When In2AlAs3 in I-4m2 is calculated with HSE06 + SOC, the S_a (undoped, 600 K) is -637 μV/K, the S_a (undoped, 900 K) is -422 μV/K, the thermopower S (undoped, c direction, 600 K) is -649 μV/K and the thermopower S (undoped, c direction, 900 K) is -415 μV/K.

When Ag3VS4 in Pmn21 is calculated with r2SCAN + SOC (remark: The undoped crystal's own electrons and holes change the coefficient by 10 μV/K or more up to 10¹⁸ per cm³ at 600 K and up to 10¹⁹ at 900 K, and the second set's often at heavier doping and lower temperature too. Those values hang on the gap, and on giving electrons and holes the same relaxation time. r2SCAN usually makes a gap too narrow. HSE06 gives these bands a gap of 1.38 eV), the S_a (undoped, 600 K) is 610 μV/K, the S_a (undoped, 900 K) is 426 μV/K, the b-axis Seebeck coefficient α_b (undoped, T = 600 K) is 473 μV/K, the b-axis Seebeck coefficient α_b (undoped, T = 900 K) is 336 μV/K, the thermopower S (undoped, c direction, 600 K) is -54 μV/K and the thermopower S (undoped, c direction, 900 K) is 4 μV/K.

We ran r2SCAN + SOC on hexagonal thulium trihydride in No. 165 (remark: The undoped crystal's own electrons and holes change the coefficient by 10 μV/K or more up to 10¹⁹ per cm³ at 300 K, up to 10²⁰ at 600 K and up to 10²⁰ at 900 K, and the second set's often at heavier doping and lower temperature too. Those values hang on the gap, and on giving electrons and holes the same relaxation time. r2SCAN can close a real gap. In the DFT code and without spin-orbit coupling, HSE06 gives these bands a gap of 0.12 eV) and found that its S_a (undoped, 300 K) is 0 μV/K, its S_a (undoped, 600 K) is 1 μV/K, its S_a (undoped, 900 K) is 3 μV/K, its thermopower S (undoped, c direction, 300 K) is 12 μV/K, its thermopower S (undoped, c direction, 600 K) is 19 μV/K and its thermopower S (undoped, c direction, 900 K) is 22 μV/K.

We ran HSE06 + SOC on Ag2SnTeS2 in Imm2 and found that its S_a (undoped, 600 K) is -266 μV/K, its S_a (undoped, 900 K) is -232 μV/K, its b-axis Seebeck coefficient α_b (undoped, T = 600 K) is -787 μV/K, its b-axis Seebeck coefficient α_b (undoped, T = 900 K) is -512 μV/K, its thermopower S (undoped, c direction, 600 K) is -482 μV/K and its thermopower S (undoped, c direction, 900 K) is -305 μV/K.

When Sc2Se3 (scandium(III) selenide) in No. 148 is calculated with r2SCAN + SOC (remark: The undoped crystal's own electrons and holes change the coefficient by 10 μV/K or more up to 10¹⁸ per cm³ at 900 K, and the second set's often at heavier doping and lower temperature too. Those values hang on the gap, and on giving electrons and holes the same relaxation time. r2SCAN usually makes a gap too narrow. HSE06 gives these bands a gap of 1.68 eV), the intrinsic thermopower at 600 K is 436 μV/K and the intrinsic thermopower at 900 K is 310 μV/K.

We ran r2SCAN + SOC on montroydite (mercuric oxide) in No. 62 and found that its intrinsic thermopower at 900 K is -162 μV/K.

We ran r2SCAN + SOC on CaPbO3 in Pnma (remark: The undoped crystal's own electrons and holes change the coefficient by 10 μV/K or more up to 10¹⁸ per cm³ at 900 K, and the second set's often at heavier doping and lower temperature too. Those values hang on the gap, and on giving electrons and holes the same relaxation time. r2SCAN usually makes a gap too narrow. HSE06 gives these bands a gap of 1.70 eV) and found that its S_a (undoped, 900 K) is -492 μV/K, its b-axis Seebeck coefficient α_b (undoped, T = 900 K) is -370 μV/K and its thermopower S (undoped, c direction, 900 K) is -540 μV/K.

We ran r2SCAN + SOC on Cu4CaP2 in No. 136 (remark: The undoped crystal's own electrons and holes change the coefficient by 10 μV/K or more up to 10²¹ per cm³ at 300 K, up to 10²¹ at 600 K and up to 10²¹ at 900 K, and the second set's often at heavier doping and lower temperature too. Those values, of which some even have their sign reversed, hang on the overlap, and on giving electrons and holes the same relaxation time. r2SCAN can close a real gap) and found that its intrinsic thermopower at 300 K is -5 μV/K, its intrinsic thermopower at 600 K is -9 μV/K and its intrinsic thermopower at 900 K is -16 μV/K.